First-principles data

Crystal & Symmetry & Case & Theory & Remark & Result \\
\hline
monoclinic In₂Ga₂N₂AsSb & No. 5 & - & r2SCAN & - & ρ 6.257 g cm⁻³; mean nearest-neighbour (NN) spacing 2.196 angstrom; unit-cell parameter a 7.668 angstrom; unit cell dimension b 10.66 angstrom; cell parameter along the c axis 5.314 angstrom; ∠(a, c) of the conventional cell 133.5 degrees \\
cubic TiMn₄In & No. 216 & - & MS-B86bl & doubtful & total magnetic moment per atom 2.1 Bohr magnetons per atom \\
C8H6N2O2Se4 & P-1 & +1.6% biaxial strain in the (100) plane, other dimensions held & mTASK & doubtful & electron band mass 0.98 m_0 \\
monoclinic Cd₄Zn₂S₃Te₃ & No. 8 & biaxial ε∥ = -1%, (001) plane & PET-OMat-S (machine-learned potential) & - & average volume per atom 28 Å3/atom \\